r²SCAN gives scheelite-type LuVO₄ (biaxially strained by -3.6% in the (110) plane, cell otherwise fixed) (remark: doubtful) an orientationally averaged effective hole mass (harmonic average) of 1.807 m0.
r²SCAN predicts that La₄PdPt₃Si₄ (lanthanum palladium platinum silicide) [C2] (+2% biaxial strain parallel to (001)) has a unit-cell parameter a of 6.167 angstrom, a lattice parameter b of 14.92 angstrom, a lattice parameter c of 5.918 angstrom, a ρ of 8.294 g/cm^3, an avg. NN distance rNN of 2.705 angstrom and a minimum first-shell coordination distance d_min of La of 3.183 angstrom.
LDA gives Y3IrCuNiAl3 [P-6] a mean density of states in a window of roughly ±0.4 eV centred on EF of 0.787 states/eV per atom.
MS-B86bl gives intermetallic Ta₇V [Pmmm] a mean density of states in a window of roughly ±0.2 eV centred on EF of 1.404 states/eV per atom.
r²SCAN gives SnTi₃C₂Se₂ [P3m1] a formation energy per atom of -0.74 eV/atom.
r²SCAN gives Ca₂ZrPbO₆ (calcium zirconium lead oxide) [P2₁/c] an average volume per atom of 13.3 A^3/atom.
HSE predicts that Zr₃Pd₄P₄ (zirconium palladium phosphide) [I4̄2m] (remark: doubtful: it includes the strain energy of another functional's geometry) has a formation energy per atom of -1.00 eV/atom.
r²SCAN predicts that intermetallic Ca₂Pd₂Sn₃Pb [Cm] has a ρ of 7.463 g/cm^3, an avg. NN distance rNN of 2.865 angstrom, a unit-cell parameter a of 11.27 angstrom, a lattice parameter b of 4.480 angstrom, a lattice parameter c of 7.544 angstrom and a β (conventional cell) of 90.25 deg.
HISS predicts that NbMnAs [P-62m] (remark: not the ground state) has a mean density of states in a window of roughly ±0.2 eV centred on EF of 0.336 states/eV per atom, a spin polarization P close to the Fermi level of -6.03 % and a highest spin moment of any atom of 3.844 μ_B.
r²SCAN predicts that Hf₂Ga₂C (hafnium gallium carbide) [R3̄m] has a mean density of states in a window of roughly ±0.2 eV centred on EF of 0.376 states/eV per atom.
WC predicts that Cs₂I₃BrF₂ [I4mm] has a theoretical energy band gap of 1.32 eV.
rev-vdW-DF2 predicts that Sr₂Ca₂Si₃GeN₄ [Pm] has a mean density of states in a window of roughly ±0.4 eV centred on EF of 0.194 states/eV per atom.